Crystal & System & Functional & Remark & Electric quadrupole coupling constant C_Q of the O-17 nucleus [MHz] & Electric field gradient asymmetry parameter \\
\hline
low-density amorphous InGaZnO$_{4}$ (5.24 g/cm³) & O atom (neighbours Ga at 1.87 Å (which has 4 O), Ga at 1.91 Å (5 O), In at 2.14 Å (4 O); 3.65 Å from the defect) at an O vacancy (charge 0; the missing O was bonded to 2 In and 2 Zn; nearest metals In at 2.1 Å, In at 2.1 Å, Zn at 2.5 Å, Zn at 2.6 Å and Ga at 3.7 Å) & DFT-r2SCAN & such values missed their lab check; a learned potential made the glass; includes a lasting rearrangement of the glass & 4.10 & 0.58 \\